DFT results

## monoclinic hafnia, Hf-site vanadium, charge 0, spin 1/2, about C1 symmetry, nucleus: Hf with 7 O at 2.04 to 2.24 Å, 3.39 Å from the atom with the most spin
PBEsol on HSE06 geometries results
remark: hardly checked against measurements for such a metal; the isotropic part lacks core polarization
isotropic ¹⁷⁷Hf hyperfine coupling a: 14.7 MHz
axial ¹⁷⁷Hf hyperfine coupling b (A∥ = a + 2b): 0.62 MHz